With DFT (r2SCAN), we obtain for Co2Sn3S3 (space group R-3) an enthalpy of formation of -0.40 eV per atom.

Calculations on recoil-free γ-ray resonance absorption by antimony-121 in orthorhombic La₃Pd₄Sb₄ (space group Immm, no. 71) with DFT (r2SCAN) yield a mean IS (vs. InSb) of 1.62 mm/s.

With hybrid DFT (HSE06), we obtain for cubic Th₃Bi₄ (space group I4̄3d, no. 220) a theoretical min. direct gap of 0.56 eV and a theoretical fundamental gap including spin–orbit effects of 0.00 eV.

Calculations on orthorhombic K₂Be₂Si₆O₁₅ (space group Cmc2₁, no. 36) with DFT (r2SCAN) yield an n-type DOS effective mass of 0.54 m0, an effective density of states for electrons at T = 300 K of 1e+19 cm⁻³, a spacing of the two lowest CBs of 0.98 eV, a hole mass of 4.6 m0, a density-of-states mass m_d* for holes of 4.3 m0 and an effective density of states at the valence band edge at 300 K of 2.3e+20 cm⁻³.

Calculations on tetragonal Sc₂TiAlN (space group P4/mmm, no. 123) with DFT (r2SCAN) yield a main component V_zz of the EFG tensor at Sc of -6.23 ×10²¹ V/m², a quadrupole asymmetry parameter for scandium of 0.27, a Sc quadrupolar coupling constant C_Q (absolute value) of 33.1 MHz, a highest ν_NQR(Sc) of 7.05 MHz, a main component V_zz of the EFG tensor at Ti of -10.3 ×10²¹ V/m² and a quadrupole asymmetry parameter for titanium of 0.00.

With DFT (r2SCAN), we obtain for tetragonal FePt₂Zn (space group I4/mmm, no. 139) an absolute local spin moment on Fe including SOC of 3.43 Bohr magnetons, an absolute local spin moment on Pt including SOC of 0.30 Bohr magnetons and a net spin magnetisation including spin-orbit coupling of 3.94 μB per formula unit.

With r2SCAN+rVV10, we obtain for monoclinic KNa₂TlCl₄ (space group P2/m, no. 10) an electron effective mass along b of 0.57 m0, an electron effective mass along a direction 9° from [101] of 0.62 m0 and an electron effective mass along a direction 12° from [101̄] of 3.1 m0.

Calculations on trigonal MgPtNpO₆ (space group P3̄1c, no. 163) with DFT (r2SCAN) yield a ΔE_hull of 41 meV/atom, an E_coh of 5.39 eV per atom, a D_calc of 8.53 g/cm³ and a ΔE_f with SOC of -2.230 eV per atom.

With DFT (r2SCAN), we obtain for VCuGaAl (space group Pmmm) a λ at the reflectance dip of 410 nm and a dip reflectance of 41 %.

With DFT (r2SCAN), we obtain for monoclinic Zn₂Pd₃O₈ (space group C2/m, no. 12) an n-type DOS effective mass of 3.4 m0, an effective density of states for electrons at T = 300 K of 1.6e+20 cm⁻³, a spacing of the two lowest CBs of 0.36 eV, a hole mass of 3.2 m0, a density-of-states mass m_d* for holes of 3.6 m0 and an effective density of states at the valence band edge at 300 K of 1.7e+20 cm⁻³.

With DFT (r2SCAN), we obtain for MnPt6Ga (space group P4/mmm) a Mn-3d N(E_F) per eV per Mn atom of 0.27, a Pt-5d N(E_F) per eV per Pt atom of 0.86, a Ga-4s N(E_F) per eV per Ga atom of 0.15 and a Ga-4p N(E_F) per eV per Ga atom of 0.13.

With r2SCAN+U+rVV10 shifted to the HSE06 gap, we obtain for rhombohedral Co₃MnO₈ (space group R3̄m, no. 166) a theoretical offset of the absorption onset above the band gap of 0.15 eV, a direct absorption onset at α = 10 μm⁻¹ of 2.96 eV, a direct optical absorption coefficient α at λ = 589 nm of 0.00 per μm and an ideal PCE at 0.5 μm absorber thickness (direct transitions only) of 11.5 %.

Calculations on monoclinic Li₃SmBi₂S₆ (space group C2/m, no. 12) with DFT (r2SCAN) (remark: 4f levels left out) yield a theoretical min. direct gap of 2.61 eV.

Calculations on La3SbAs2 (space group Immm) with r2SCAN+rVV10 yield a compression modulus of 66 GPa.

With DFT (r2SCAN), we obtain for monoclinic HgCrIrO₆ (space group C2, no. 5) a Cr–O nearest-neighbor distance of 1.87 angstrom, an Ir–O nearest-neighbor distance of 1.90 angstrom and a Hg–O nearest-neighbor distance of 2.18 angstrom.

Calculations on hexagonal SrAs (space group P6̄2m, no. 189) with r2SCAN+rVV10 yield an electron effective mass in the ab plane of 1.1 m0 and an effective electron mass in the c direction of 0.088 m0.